[r²SCAN+rVV10] Hf(NMe2)4 adsorbed on β-Si3N4(0001) with 6.0 Si-H and 6.0 NH per nm², coverage 0.67 × 10¹⁴ cm⁻², molecular state: deformation energy of the surface = 0.04 eV, deformation energy of the adsorbate = 0.50 eV, interaction energy of the deformed adsorbate and surface = -1.37 eV, nonlocal dispersion term of the adsorption energy = -0.77 eV
[r²SCAN+rVV10] Ru(EtCp)2 adsorbed on amorphous HfO2 with 6.7 F per nm², coverage 0.84 × 10¹⁴ cm⁻², molecular state (remark: one small patch, and a learned potential made the glass; the surface is metastable, as it has a lower form): deformation energy of the surface = 0.12 eV, deformation energy of the adsorbate = 0.10 eV, interaction energy of the deformed adsorbate and surface = -1.63 eV, nonlocal dispersion term of the adsorption energy = -0.85 eV